compound & symmetry & system & theory & mean transverse strain [%] \\
\hline
rhombohedral perovskite LaCuO3 & - & -2.4% [0001] uniaxial strain & r2SCAN & 0.801 \\
RbMgAgTe2 & I-4m2 & +1% [001] uniaxial strain & r2SCAN & -0.194 \\
Sn2S2SeTe & P3m1 & +0.5% uniaxial strain along [1-100] & r²SCAN+D3(BJ) & -0.167 \\
scheelite-type CaMoO4 & I41/a & -1% uniaxial strain along [001] & r2SCAN & 0.234 \\
SrAuCuSi2 & I-4m2 & +1.6% [001] uniaxial strain & r2SCAN & -0.518 \\
chalcopyrite AgGaTe2 & - & -0.75% [110] uniaxial strain & HSE06 & 0.237 \\
ZrTi2AgN & P4/mmm & +1% [110] uniaxial strain & r2SCAN & -0.259 \\
epsilon-Ti2N & P42/mnm & -0.75% uniaxial strain along [110] & r2SCAN & 0.144 \\
InGa4AlSb6 & P3m1 & -4.5% [11-20] uniaxial strain & r2SCAN & 1.139 \\
Cd3Zn2Te5 & R3m & +3% [11-20] uniaxial strain & HSE06 & -0.915 \\
Rb2TeO2F4 & I4/m & -1.6% [001] uniaxial strain & r2SCAN & 0.415 \\
tellurobismuthite (Bi2Te3) & - & -2.4% [1-100] uniaxial strain & r²SCAN+D3(BJ) & 0.816 \\
ZrAgAl & P-6m2 & -1.5% [0001] uniaxial strain & r2SCAN & 0.485 \\
27R-SiC & R3m & +1.5% uniaxial strain along [1-100] & HSE06 & -0.208 \\
ZrTi3Te8 & R-3m & -1% [1-100] uniaxial strain & r²SCAN+D3(BJ) & 0.232 \\
TaTe4 & P4/mcc & +0.8% [001] uniaxial strain & r2SCAN & -0.076 \\
Bi3SbSe2Te4 & R3m & +0.75% uniaxial strain along [1-100] & r²SCAN+D3(BJ) & -0.266 \\
InAlN2 & P3m1 & -1.5% [0001] uniaxial strain & r2SCAN & 0.415 \\
B11 TiAu & P4/nmm & +2.4% uniaxial strain along [001] & r2SCAN & -0.891 \\
Ti2Mo2S5Te3 & P3m1 & +2.25% [1-100] uniaxial strain & r²SCAN+D3(BJ) & -0.642 \\
Mg3AlGaSe6 & R3m & -1.5% uniaxial strain along [1-100] & r²SCAN+D3(BJ) & 0.492 \\
AuIrS2 & R-3m & -2% [0001] uniaxial strain & HSE06 & 0.772 \\
Y6BiO12 & R-3 & -0.8% [0001] uniaxial strain & r2SCAN & 0.210 \\
wurtzite CdTe & P63mc & -1% [0001] uniaxial strain & HSE06 & 0.281 \\
Al3P2Sb & I-4m2 & +2% [001] uniaxial strain & r2SCAN & -0.625 \\
Al5BN6 & P31m & +3% [0001] uniaxial strain & r2SCAN & -0.520 \\
Al5N2P2Sb & R3m & +0.75% [11-20] uniaxial strain & r2SCAN & -0.251 \\
MgGeN2 & R3m & -0.5% [0001] uniaxial strain & r2SCAN & 0.081 \\
Fe2BiSbO8 & Immm & +1.6% [100] uniaxial strain & HSE06 & -0.604 \\
Zn2STe & P3m1 & +1.5% [0001] uniaxial strain & r2SCAN & -0.351 \\
Li7TaO6 & R3 & -2.4% uniaxial strain along [0001] & r2SCAN & 0.717 \\
NiCu2 & P-3m1 & +2.25% uniaxial strain along [11-20] & r2SCAN & -0.710 \\